r2SCAN+rVV10 predicts that the reaction H2S(g) → SH* + H* (dissociative adsorption; SH goes to the Si adatom and H to the Si rest atom) at an adatom and the nearest rest atom (bare Si and bare Si) on 2×2 adatom structure of clean Si(111) (1.54 nm² cell) has a S-Si bond length of the newly formed bond in the product of 2.15 Å and a H-Si bond length of the newly formed bond in the product of 1.49 Å.